According to GGA-PBEsol, ZrSi4C5 (P3m1, trigonal) has a crystallographic density Dx of 3.832 g/cm3, an average nearest-neighbor distance ⟨dNN⟩ of 1.914 angstrom, an a-axis length of 3.165 angstrom, a c-axis lattice parameter of 13.17 angstrom and a Zr-site bond length averaged over the 4 nearest neighbours of 2.116 angstrom.
According to GGA-PBEsol, H2TiWO6 (R3, rhombohedral) has an effective mass of electrons of 0.73 m0.
At the r2SCAN meta-GGA level, Zr2Fe (I4/mcm, tetragonal) (+0.5% uniaxial strain along [100]) shows a c-axis lattice parameter of 5.745 angstrom, a crystallographic density Dx of 7.098 g/cm3, an average nearest-neighbor distance ⟨dNN⟩ of 2.692 angstrom, a minimum first-shell distance around Zr of 2.692 angstrom, a longest Zr bond length in the first coordination shell of 2.706 angstrom and a mean transverse strain ε_trans of -0.206 %. When unstrained Zr2Fe (Al2Cu type, I4/mcm) is measured, a = 6.385, c = 5.596 Å.
At the MACE-MPA-0 (machine-learned potential) level, ordered W0.5Mo0.5 (Cmme, orthorhombic) (-2% biaxial strain in the (010) plane) (remark: without LO-TO splitting) shows a maximum zone-center phonon frequency (no LO-TO splitting) of 255 cm-1.
According to RPBE, Nb3CrN4 (Imm2, orthorhombic) (-1% biaxial strain in the (010) plane) (remark: doubtful: it includes the strain energy of another functional's geometry) has an energy relative to the unstrained structure of 18.40 meV per atom.
At the r2SCAN meta-GGA level, YPtBi (F-43m) (+2% uniaxial strain along [111]) shows an energy relative to the unstrained structure of 3.567 meV per atom and a uniaxial stress (+ tensile, − compressive) of 2.303 GPa.
At the r2SCAN meta-GGA level, BaMn4O9 (Pmmn) shows a magnetization M of 0.86 Bohr magnetons per atom.
At the r2SCAN meta-GGA level, In6PAs3Sb2 (P3m1, trigonal) (-2.4% biaxial strain in the (0001) plane) shows a near-Fermi-level density of states (DOS, window half-width ≈ 0.4 eV) of 0.385 states/eV per atom and an average in-plane stress (tensile positive) of -2.756 GPa.
According to GGA-PBEsol, ordered Ga0.5Al0.5P0.5Sb0.5 (R3m, rhombohedral) (-1.5% biaxial strain in the (10-10) plane) has an a-axis length of 4.103 angstrom, a c-axis lattice parameter of 19.83 angstrom, a crystallographic density Dx of 4.354 g/cm3, an average nearest-neighbor distance ⟨dNN⟩ of 2.418 angstrom, a minimum first-shell distance around P of 2.343 angstrom and a longest P bond length in the first coordination shell of 2.454 angstrom.
According to PET-MAD-S 1.6 (machine-learned potential), ordered HfSSe0.25Te0.75 (R3m, rhombohedral) has a C44 of 20.77 GPa, a Poisson's ratio νH in the Hill approximation of 0.247, an aggregate compressional wave velocity VP of 3.290 km/s, a vt (polycrystal) of 1.906 km/s and a θD from elastic constants of 209.8 K.
At the GGA-PBEsol level, Cd2HgS3 (Imm2) (-0.75% biaxial strain in the (001) plane) shows a frequency of the lowest Γ-point optical mode (negative values denote imaginary frequencies) of 31.93 cm-1.
At the r2SCAN meta-GGA level, KMgSb (P4/nmm, tetragonal) shows a calculated band gap Eg of 1.71 eV.
According to GGA-PBE, L12 MgAg3 has a near-Fermi-level density of states (DOS, window half-width ≈ 0.2 eV) of 0.297 states/eV per atom, an average vF of 12.02 10⁵ m/s, an isotropically averaged Drude plasma energy of 8.669 eV and a product of resistivity and electron mean free path, averaged over directions of 8.701 10⁻¹⁶ Ω m².
At the MACE-MPA-0 (machine-learned potential) level, B4P2AsSb (Cm, monoclinic) shows a Hill-averaged shear modulus GH of 67.76 GPa, an E_Hill of 176.9 GPa, a Poisson's ratio νH in the Hill approximation of 0.305, an empirical-model Hv of 10.23 GPa, an aggregate compressional wave velocity VP of 7.314 km/s and a vt (polycrystal) of 3.871 km/s.
At the PBE+D3(BJ) level, PbSnP2 (R3m, rhombohedral) (+4.5% biaxial strain in the (0001) plane, other dimensions held) shows a frequency of the lowest Γ-point optical mode (negative values denote imaginary frequencies) of 37.78 cm-1.
According to r2SCAN meta-GGA, Au4N3Br3 (C2, monoclinic) has an average volume per atom of 20.3 Å³ per atom.